r²SCAN+rVV10 predicts that Cs2AgVSe4 (Fddd) has a cesium 5p occupation number per atom of 6.0, an occupied Cs 5p band center relative to the valence band maximum of -8.07 eV, a silver 4d occupation number per atom of 9.7, an occupied Ag 4d band center relative to the valence band maximum of -3.77 eV, a vanadium 3d occupation number per atom of 3.8 and an occupied V 3d band center relative to the valence band maximum of -2.22 eV. r²SCAN+rVV10 shifted to the HSE06 gap gives NaBiCd2Cl8 (P2/m) a long-wavelength index of refraction of 1.94, an electronic part of the relative permittivity (ε_el) of 3.77, an index of refraction at 589 nm of 2.00, a Δn(λ → ∞) of 0.031, a birefringence value (Δn) at λ = 589 nm of 0.029 and a V-number of 21. DFT-r2SCAN gives Zr3Ir2CuGa2Al (Amm2) a plasma frequency of 3.55 eV, an rms band velocity at the Fermi level of 6.44 ×10⁵ m/s, a ρ_0λ product of 26.6 ×10⁻¹⁶ Ω m², a minimum unscreened plasma frequency of 1.27 eV, a highest plasma frequency ω_p in any direction of 5.78 eV and a best-axis ρλ of 10.3 ×10⁻¹⁶ Ω m². DFT-r2SCAN gives MnMgGe (P4/nmm) a Mn 3d contribution to N(E_F) in states per eV per Mn atom of 0.48, a Ge 4s contribution to N(E_F) in states per eV per Ge atom of 0.006 and a Ge 4p contribution to N(E_F) in states per eV per Ge atom of 0.23.